transition-state theory on ωB97M-V//r2SCAN+rVV10 gives the reaction Ru(EtCp)* + H2 → RuH(EtCp)* + H* (with that H on an atom that held the fragment) on amorphous Si3N4 with 4.3 NH2 and 4.3 NH per nm², carrying the product of N-H* + Ru(EtCp)(dmpd) → N-Ru(EtCp)* + Hdmpd (supercell area 1.16 nm², p_gas = 10 Pa) (remark: not checked against measurements; a higher saddle may lie on the way; an unconfirmed saddle; from a constrained structure, not a true saddle; its edge-sharing tetrahedra may be unusually reactive; one patch of a glass that a learned potential made; the precursor's own reaction is doubtful; the reference surface relaxed to a lower form; the slab has a lower form) a log10(k_rev/s⁻¹) at 250 °C of 4.5.